Simulation summary

We ran DFT-LDA on In4PAsBiSb [Pm] (remark: doubtful: it includes the strain energy of another functional's geometry) and found that its ΔE_f is -0.06 eV/atom.
We ran r2SCAN+D4 on Cs2CaCl2I2(1 0 0) [I4/mmm] (d_slab = 5.4 Å) and found that its surface energy γ is 0.22 J/m².
We ran DFT (PBEsol) on PdAu4Ag3(1 0 0) [I4/mmm] (d_slab = 4.0 Å) (remark: doubtful) and found that its work function φ is 5.01 eV.
When MgHf2Ir3(1 0 1) [P4/mmm] (d_slab = 15.0 Å) is calculated with DFT (PBEsol), the work function φ is 3.78 eV.
When ordered YTa0.5Nb0.5O4 [C2] is calculated with DFT (PBEsol), the volume is 12.1 Å3/atom.
We ran DFT (r2SCAN) on SrB2C2(1 0 0) [P4/mbm] (d_slab = 10.8 Å) and found that its computed energy band gap is 0.42 eV.
We ran HSEsol on TaNiGe [Pnma] and found that its density of electronic states g(E) within roughly 0.4 eV on either side of the Fermi level is 0.369 states/eV per atom.
When Nb5Ni(0 1 0) [Cmmm] (d_slab = 13.2 Å) is calculated with DFT (r2SCAN), the surface energy γ is 2.48 J/m².
We ran DFT (PBEsol) on CaPb4S5(0 1 0) [Immm] (d_slab = 8.8 Å) and found that its ionization energy is 4.35 eV.
We ran hybrid DFT (HSE06) on a sheet of Bi2In3SbTe9 (remark: doubtful) and found that its ionization energy is 5.59 eV.
When the (110) surface of PtPdCu2 [Fm-3m] (8.4 Å film) is calculated with HISS+SOC, the computed energy band gap is 0.00 eV.
We ran DFT (r2SCAN) on BeCdSe2 [Pna21] and found that its computed E_g (direct) is 2.384 eV.
When NbWSi2C4(11-20) [P3m1] (d_slab = 7.8 Å) is calculated with hybrid DFT (HSE06), the work function φ is 4.13 eV.
We ran DFT (r2SCAN) on V_Fr^0 in FrBe2BO3F2 [R32] (36-atom simulation cell) and found that its M_tot per cell is 1 Bohr magnetons and its maximum atom-resolved spin moment is 0.071 Bohr magnetons.
When Nb2Pt [P4/nmm] is calculated with DFT (r2SCAN), the stiffness matrix element C33 is 327.0 GPa, the stiffness matrix element C44 is 51.23 GPa, the isotropic Poisson ratio (VRH) is 0.363, the longitudinal wave speed c_L in a polycrystal is 4.866 km/s, the polycrystalline transverse sound velocity is 2.255 km/s and the θ_D from the mean sound velocity is 292.9 K.
We ran DFT (PBEsol) on Y2Ir3Rh [R-3m] and found that its computed energy band gap is 0.00 eV.
We ran DFT-LDA on the (110) surface of Hf5CN4 [C2/m] (6.0 Å film) (remark: doubtful: it includes the strain energy of another functional's geometry) and found that its surface energy γ is 3.40 J/m².
We ran DFT (r2SCAN) on KPF6 [R-3] and found that its a is 7.146 angstrom and its lattice parameter c is 7.028 angstrom.
When ZrTa2 [P63/mmc] is calculated with r2SCAN+D3(BJ), the density of electronic states g(E) within roughly 0.4 eV on either side of the Fermi level is 1.418 states/eV per atom.
When Ga_Sn (4-fold site) in Au2AgSn4 [R-3m] (6.25% Ga substitution) is calculated with DFT (r2SCAN), the a is 4.528 angstrom, the lattice parameter c is 28.05 angstrom, the avg. dopant–NN distance (4 neighbors) is 2.685 angstrom and the per-atom volume change ΔV/V_0 is -1.362 %.
We ran DFT (PBEsol) on a (001) film of CoSe2 (t ≈ 10 Å, outermost Se atoms replaced with Te) and found that its computed energy band gap is 0.00 eV.
We ran MACE-MPA-0 (machine-learned potential) on Pt_Cu (6-fold site) in LaCu7O12 [Im-3] (substituted fraction x = 1/14) and found that its substitution energy is -0.53 eV.
We ran hybrid DFT (HSE06) on Bi substituting for Mn in MgMnHfSe4 [Imma] (1 in 4) (remark: doubtful: the moment doesn't fit the electron count, so bands are partly filled on this k-mesh) and found that its computed widest DOS gap near the Fermi level E_F is 0.966 eV, its computed ε(lowest unoccupied) − ε(highest occupied) is 0.000 eV, its M_tot per cell is 5 Bohr magnetons and its maximum atom-resolved spin moment is 4.589 Bohr magnetons.
We ran DFT (r2SCAN) on ordered Sc2Te0.25Se0.75 [Amm2] and found that its density of electronic states g(E) within roughly 0.4 eV on either side of the Fermi level is 0.764 states/eV per atom and its ΔE_mix vs. I4/mmm Sc2Te and I4/mmm Sc2Se is 16.26 meV/atom.
We ran hybrid DFT (HSE06) on V_Ir^0 (site 2 of 4) in ZrTa2Ir9 [P4/mmm] (24-atom simulation cell, with respect to the elemental phases) (remark: doubtful: it includes the strain energy of another functional's geometry) and found that its defect formation energy is 4.13 eV.
When V_Ag^0 in K3Ag2F7 [Ccce] (24-atom simulation cell, with respect to the elemental phases) is calculated with PET-MAD-S 1.6 (machine-learned potential), the defect formation energy is 2.39 eV.
We ran hybrid DFT (HSE06) on a sheet of CrPO5 [P4/n] (1 layer) and found that its computed energy band gap is 3.76 eV.
We ran vdW-DF-cx on Ru2CuAl3(0 1 0) [Cmmm] (d_slab = 18.7 Å) and found that its work function φ is 4.69 eV.
When Ca3Ag2Zn(1 0 0) [Cmmm] (d_slab = 10.2 Å) is calculated with DFT (PBEsol), the surface energy γ is 0.66 J/m².
We ran r2SCAN+D3(BJ) on a sheet of Bi2S2Se [R-3m] (2 layers) and found that its conduction band minimum below the vacuum level is 5.20 eV.
We ran r2SCAN+rVV10 on V_Zr^0 in Hf2Zr2Co2In5 [P2/m] (33-atom simulation cell) and found that its density of electronic states g(E) within roughly 0.4 eV on either side of the Fermi level is 0.548 states/eV per atom.
When S_N in LaHfNO2 [I212121] (substituted fraction x = 1/6) is calculated with PET-OMat-S (machine-learned potential), the substitution energy is 0.83 eV.